Simulation summary

r2SCAN run on NbMoGaC (P-3m1) finished: ΔHf = -0.4 eV atom⁻¹
r2SCAN run on NaLiNb2O4 (P-3m1) finished: ΔHf = -2.5 eV atom⁻¹
r2SCAN run on Th2In (I4/mcm) finished: ΔHf = -0.3 eV atom⁻¹
r2SCAN run on La4PtAg3 (Pmm2) finished: ΔHf = -0.5 eV atom⁻¹
r2SCAN run on Ca3GaN3 (Cmce) finished: ΔHf = -0.9 eV atom⁻¹
r2SCAN run on Cs3Sc(AsO4)2 (P-3m1) finished: ΔHf = -2.2 eV atom⁻¹
r2SCAN run on Y2Rh3GaGe4 (P-4m2) finished: ΔHf = -0.8 eV atom⁻¹
r2SCAN run on Eu3(BO3)2 (C2/c) finished: ΔHf = -3.0 eV atom⁻¹
r2SCAN run on TlZnBe3F9 (P-6c2) finished: ΔHf = -3.1 eV atom⁻¹
r2SCAN+rVV10 run on La3InSb (Fmmm) finished: ΔHf = -0.8 eV atom⁻¹
r2SCAN run on Sc3Ni8In (R3m) finished: ΔHf = -0.4 eV atom⁻¹
r2SCAN+rVV10 run on CsKCuSb (Cmcm) finished: ΔHf = -0.4 eV atom⁻¹
r2SCAN run on Fe12N5 (P-31m) finished: ΔHf = 0.0 eV atom⁻¹
r2SCAN run on CsAlTiO4 (Imm2) finished: ΔHf = -3.1 eV atom⁻¹
r2SCAN run on Cr2CoIr (P4/mmm) finished: ΔHf = 0.0 eV atom⁻¹
r2SCAN+rVV10 run on KI2Br6 (C2/c) finished: ΔHf = -0.4 eV atom⁻¹
r2SCAN run on LuZrF7 (P21) finished: ΔHf = -4.2 eV atom⁻¹
r2SCAN run on Sr3Cu2Cd2P4 (P-3m1) finished: ΔHf = -0.8 eV atom⁻¹
r2SCAN run on Ni3Si (I4/mmm) finished: ΔHf = -0.4 eV atom⁻¹ [experiment: Ni3Si (β', cubic, Pm-3m): formation enthalpy -35.5 kcal/mol]
r2SCAN run on Sc2Mn3Ru (C2/m) finished: ΔHf = -0.3 eV atom⁻¹
r2SCAN+rVV10 run on C13H14CuN2O6 (P-1) finished: ΔHf = -0.3 eV atom⁻¹
r2SCAN run on SrDyAl3O7 (Cmm2) finished: ΔHf = -3.4 eV atom⁻¹
r2SCAN run on LaHg3 (P63/mmc) finished: ΔHf = -0.5 eV atom⁻¹
r2SCAN+rVV10 run on K3NpSn2Se6 (C2/m) finished: ΔHf = -1.2 eV atom⁻¹